Computed values

r2SCAN+rVV10 predicts that the reaction SiH3Cl(g) → SiH2Cl* + H* (dissociative adsorption) at the two atoms of the upper terrace's last dimer (bare Si and bare Si) on clean 2×1-reconstructed Si(001) surface containing rebonded SB steps (surface supercell of 4.73 nm²) (remark: the steps were kept buckled, though a level form with spins is lower in some methods) has a R(Si-Si) in the transition-state geometry, new bond of 2.82 angstrom, a R(H-Si) in the transition-state geometry, new bond of 1.66 angstrom, a transition-state interatomic distance of the Si–H bond broken in the reaction of 1.62 angstrom and a lower limit of the transition-state imaginary frequency of 61 cm^-1.